The etch step (*Ge)(*GeH)2Ge(OH) + H2O(g) + NH3(g) → (*GeH)2Ge(OH)2 + *GeH + NH3(g) (H2O breaking the Ge-Ge back bond, with NH3 as the proton's relay) on (110) surface of germanium with every outermost atom terminated by a single hydrogen atom (A<sub>cell</sub> = 1.36 nm²) was studied in r2SCAN+rVV10 (remark: the saddle covers only a later part of the step), where its change in outward dipole moment per cell from the initial surface to the transition state equals 0.17 e Å, its net charge on the reacting O atom at the transition state from Hirshfeld population analysis equals -0.32 e and its net charge on the reacting N atom at the transition state from Hirshfeld population analysis equals -0.17 e.